Computed values

[r²SCAN on r²SCAN+rVV10 geometries] bare, unpassivated (10-10) AlN, surface N atom (bonded to 2 Al, and to C of the adsorbate; 0.1 Å above the adsorbate-free surface's top heavy atom; one of 2 alike) beside reacted hexafluorobutadiene (split into 3 × F (on Al) and C4F3 (on Al and N)), adsorption density 1.08 nm⁻² (remark: other products may be lower): Bader atomic charge q(N) in the electronic ground state = -1.77 e, Bader charge of N with the core hole (hole charge included) = -1.45 e, initial-state N 1s CLS range over like atoms (max − min) = 0.14 eV
[r²SCAN on r²SCAN+rVV10 geometries] hydroxylated monoclinic ZrO2(-111) surface (4.5 bridging OH/nm²), N atom (bonded to H, C and Si, and to Zr of the surface) of intact adsorbed SiH2(NHtBu)2, adsorption density 0.75 nm⁻² (remark: a bond of the surface opens): Bader atomic charge q(N) in the electronic ground state = -1.57 e, Bader charge of N with the core hole (hole charge included) = -1.39 e, Bader electron gain ΔN of the adsorbate in response to core ionization (overestimates the transferred charge) = 0.21
[r²SCAN on r²SCAN+rVV10 geometries] bare, unpassivated (10-10) GaN, surface N atom (bonded to H and 3 Ga; level with the adsorbate-free surface's top heavy atom) beside reacted HCl (split into Cl (on Ga) and H (on N)), adsorption density 1.01 nm⁻² (remark: other products may be lower): Bader atomic charge q(N) in the electronic ground state = -1.50 e, Bader charge of N with the core hole (hole charge included) = -1.32 e
[r²SCAN on r²SCAN+rVV10 geometries] bare, unpassivated (100) TiN, N atom (in C4H10N; bonded to 2 C, and to Ti of the surface) of the adsorbed product of the step SiH2(NEt2)2 → SiH2(NEt2)* + NEt2*, adsorption density 0.86 nm⁻² (remark: the program warned about the relaxation's electronic state; the product may have lower forms; the hole is probably overscreened in this small cell): Bader charge of N with the core hole (hole charge included) = -1.19 e, Bader electron gain ΔN of the adsorbate in response to core ionization (overestimates the transferred charge) = 0.53
[r²SCAN on r²SCAN+rVV10 geometries] hydroxylated monoclinic HfO2(-111) surface (2.3 terminal OH/nm², 2.3 bridging OH/nm²), N atom (bonded to 2 C and Si, and to Hf of the surface) of intact adsorbed SiH3(NEt2), adsorption density 0.76 nm⁻²: Bader atomic charge q(N) in the electronic ground state = -1.45 e, Bader charge of N with the core hole (hole charge included) = -1.29 e, Bader electron gain ΔN of the adsorbate in response to core ionization (overestimates the transferred charge) = 0.22